DFT results

| Compound | Space group | Case | Theory | Remark | Result |
|---|---|---|---|---|---|
| luzonite-type Ga₀.₇₅Al₀.₂₅As | - | hydrogen at an interstitial site, ordered alloy | r²SCAN with HSE06 band edges | a lower state may be missing; such peaks were too low in GaN | emission peak if radiative (electron capture at charge 0) 0.86 eV |
| rutile MgF2 | P42/mnm | Br on F's site | r²SCAN with HSE06 band edges | such peaks were too low in GaN | emission peak if radiative (electron capture at charge +1) 5.73 eV |
| alpha-BeO | - | potassium on the beryllium site | r²SCAN with HSE06 band edges + a polaron self-interaction correction | such peaks were too low in GaN; this method missed its lab check on levels | emission peak if radiative (electron capture at charge 0) 5.48 eV |
| YAG (Al₅Y₃O₁₂) | - | bismuth on the aluminum site, Wyckoff 16a site, 6-fold coordinated by O, mean neighbour distance 1.92 Å | r²SCAN with HSE06 band edges | a charge may not be stable; such peaks were too low in GaN | emission peak if radiative (electron capture at charge +1) 2.74 eV |